[r2SCAN+rVV10] bare Ir(111), band of the antisymmetric deformation of CH3 bonded to C (4 modes per cell) at the reacting site before the step ZnEt* → Zn* + Et* (earlier: ZnEt2 dissociates at its bond to Et), 1.0 nm² cell (remark: such values missed their lab check in r2SCAN+rVV10; noisy force constants): harmonic vibrational frequency of the band's lowest mode = 1438 cm⁻¹, harmonic vibrational frequency of the band's highest mode = 1478 cm⁻¹
[r²SCAN] amorphous In-Ga-Zn-O (In:Ga:Zn = 2:1:3), Zn atom (bonded to 4 O; 2.40 Å from the defect) at interstitial H (charge -1; as a hydroxyl; nearest metals Zn at 2.4 Å, Ga at 2.5 Å, Ga at 2.5 Å, Ga at 2.6 Å and Zn at 3.3 Å) (remark: such values missed their lab check; a learned potential made the glass; metals trap two of the electrons, and in HSE06 such forms are almost never as stable as charge +1; includes a lasting rearrangement of the glass): ⁶⁷Zn C_Q = 38.9 MHz, quadrupolar asymmetry = 0.62
[r2SCAN+rVV10] amorphous Si3N4 with 4.3 F and 4.3 NH per nm², etch step (*N)3SiF + H(g) → (*N)2SiF• + *NH (H• breaking the Si-N back bond, from the N side), at a site with one Si that starts bonded to F at 1.58, N at 1.73, N at 1.77 and N at 1.80 Å, whose 1.73 Å bond breaks, 1.16 nm² cell (remark: one patch of a glass that a learned potential made; one site of one small amorphous model; the saddle covers only a later part of the step; the surface is metastable, as it has a lower form): change in outward dipole moment per cell from the initial surface to the transition state = 0.29 e Å, partial atomic charge (Hirshfeld) of the reacting N in the transition structure = -0.31 e, partial atomic charge (Hirshfeld) of the reacting Si in the transition structure = 0.55 e, partial atomic charge (Hirshfeld) of the reacting H in the transition structure = 0.12 e
[DD-PBE0 on HSE06 geometries] 4H-SiC (space group P6_3mc), complex formed by the C self-interstitial and Ga on the Si site (C_{i}–Ga_{Si}), 4H host, nearly Cs-symmetric S = 1/2 center at the silicon k site, net charge 0: spin population summed over all C atoms = 0.77 electrons, spin population summed over all Ga atoms = 0.00 electrons, spin population summed over all Si atoms = 0.23 electrons
[r2SCAN with half a core hole] In-Zn-O in the amorphous phase (In:Zn at. ratio 1:2), O atom (neighbours Zn at 1.98 Å (which has 4 O), Zn at 1.99 Å (4 O), Zn at 2.00 Å (4 O), In at 2.08 Å (5 O); 2.38 Å from the defect) at an O vacancy (charge +2; the missing O was bonded to 2 In and 2 Zn; nearest metals In at 2.4 Å, Zn at 2.5 Å, Zn at 2.7 Å, In at 2.8 Å and Zn at 2.9 Å) (remark: such values missed their lab check; a learned potential made the glass; includes a lasting rearrangement of the glass): ΔE_onset (O K-edge XAS, relative to the same atom without the defect) = -0.33 eV, ΔE_centroid (O K-edge XAS, relative to the same atom without the defect) = 0.01 eV
[HSE06] ordered Hf0.5Zr0.5O2 (space group Pc), complex formed by W on the Hf site and La on the Zr site (WHf–LaZr), polar orthorhombic phase, Hf and Zr in alternate (001) planes, charge 0, spin 1/2, about C1 symmetry, nucleus: W with 7 O at 1.85 to 2.28 Å, part of the defect and with the most spin: ∫(ρ↑ − ρ↓) dV over the atom's Voronoi cell = 0.757 electrons, s-orbital spin population in the atom's PAW sphere = 0.042 electrons, p-orbital spin population in the atom's PAW sphere = 0.003 electrons, d contribution to the site's PAW-sphere spin magnetisation = 0.738 electrons
[r²SCAN] heavily doped Ge (Fd-3m) with Ti substituting for 1.56% of the host atoms (6.8×10²⁰ cm⁻³), non-SOC calculation, ordered array of neutral impurities, host at its undoped r2SCAN lattice constants, conduction band edge defined at L (remark: not checked against measurements): dopant-induced VB edge shift (host-core reference) = -0.164 eV, VBM spectral weight = 84 %, Ti contribution to the valence band maximum = 9.8 %, shift of the conduction band minimum on doping, referenced to the host atomic cores = 0.071 eV, spectral weight retained by the conduction band edge = 86 %, atom-projected weight of Ti at the conduction band edge EC = 0.3 %
[PBEsol on HSE06 geometries] C (space group Fd-3m), complex formed by a vacancy and substitutional Al (VC–AlC), charge -2, spin 1/2, about C2h symmetry, nucleus: Al with 6 C at 2.00 to 2.02 Å, part of the defect, 2.02 Å from the atom with the most spin (remark: not a gapped ground state in this method): ²⁷Al CQ = -2.80 MHz, ∫(ρ↑ − ρ↓) dV over the atom's Voronoi cell = 0.037 electrons
[transition-state theory on r2SCAN+rVV10] rutile SnO2(110), hydroxylated with 4.7 terminal OH/nm² and 4.7 bridging OH/nm², reaction O-H* + O-SnI3* → (O)2SnI2* + HI (later ligand exchange; following O-H* + SnI4 → O-SnI3* + HI; the grafted Sn is bonded to one O and one OH of the surface), A = 1.29 nm² per surface cell (remark: this method missed its lab check on barriers; a lower path may exist; sensitive to the slab's thickness; the products lie above the transition state; the saddle may be that of another motion): log10 k (k in s⁻¹) at 100 °C = -1.2, log10 k (k in s⁻¹) at 200 °C = 1.9, log10 k (k in s⁻¹) at 300 °C = 3.8, log10 k (k in s⁻¹) at 400 °C = 5.2
[HSE06] baddeleyite-type HfO2, complex formed by a vacancy on the O sublattice and N on the O site (VO–NO), on O bonded to 4 Hf at 2.20 Å on average and O bonded to 4 Hf at 2.20 Å on average, magnetization 0 μB per cell at charge -1 and 1 μB per cell at charge -2, not the lowest-energy form at charge -2 (remark: the pair isn't bound at some charges; from an extrapolated curve; such values missed their lab check): Franck–Condon relaxation energy in charge state -2 after a vertical transition from charge state -1 = 0.66 eV, HR factor, q = -2, starting at the q = -1 geometry = 17
[r²SCAN] W (space group Im-3m), freestanding 4.94-nm-thick (110)-oriented thin film, 22 atomic layers thick, [1-1-1] transport at 300 K, states projected onto atom-centered spheres: proportion of the total ballistic conductance G_bal in atomic plane 7, counting from the top = 4.1 %, proportion of the total ballistic conductance G_bal in atomic plane 8, counting from the top = 4.2 %, proportion of the total ballistic conductance G_bal in atomic plane 9, counting from the top = 4.2 %, proportion of the total ballistic conductance G_bal in atomic plane 10, counting from the top = 4.2 %, proportion of the total ballistic conductance G_bal in atomic plane 11, counting from the top = 4.2 %
[RPBE on rescaled rev-vdW-DF2 geometries] inward diffusion of F at the Si/Ti-terminated TiSi(210) surface, axes b < c < a, the most weakly bound atom of an adsorbed layer of 10.3 F atoms/nm² (10 per cell), with the others left on the surface, from its most stable site on the surface to that up to 2.15 Å deep (remark: not checked against measurements; metastable, as a structure with a displaced host atom lies lower): overall classical barrier height (ZPE excluded) = 2.49 eV
[r²SCAN] c-BN, C on the B site (CB), net spin moment: 0 μB for charge +1, 1 μB for charge 0 (remark: one charge is never the lowest (negative U); from an extrapolated curve; such values missed their lab check): Franck–Condon relaxation energy in charge state 0 after a vertical transition from charge state +1 = 1.77 eV, HR factor, q = 0, starting at the q = +1 geometry = 21
[LAK with a full core hole on r2SCAN geometries] InGaZnO4 (amorphous, quench rate = 3 K/ps), O atom (neighbours Ga at 1.86 Å (which has 4 O), In at 2.08 Å (5 O), In at 2.17 Å (6 O)), defect-free, melt-quenched sample 8, broadened by 1 eV, energy scale aligned to the experimental peak of ZnO (remark: not checked against measurements; a learned potential made the glass): cross section at the 1st of 2 maxima in the O K-edge NEXAFS spectrum = 0.95 Mb, O K-edge XANES peak height (absolute cross section, 2nd of 2 peaks) = 1.04 Mb
[HSE06 on r2SCAN geometries] In-Ga-O in the amorphous phase (In:Ga at. ratio 2:1), In atom (bonded to 6 O; to 5 O without the defect; 2.47 Å from the defect) at interstitial H (charge +1; as a hydroxyl; nearest metals In at 2.5 Å, In at 2.6 Å, In at 2.7 Å, In at 2.7 Å and Ga at 3.2 Å) (remark: such values missed their lab check, which had only other elements; a learned potential made the glass): C_Q (e²qQ/h) of ¹¹⁵In = 268 MHz
[HSE06 on r2SCAN geometries] amorphous In-Ga-Zn oxide (In:Ga:Zn = 1:4:1), Zn atom (bonded to 5 O; 3.09 Å from the defect) at an O vacancy (charge 0; the missing O was bonded to 2 Ga; nearest metals Ga at 1.7 Å, Ga at 1.7 Å, Zn at 2.7 Å, Ga at 2.9 Å and Zn at 3.1 Å) (remark: such values missed their lab check; a learned potential made the glass; the sign means little, as η is near 1): ⁶⁷Zn C_Q = -9.1 MHz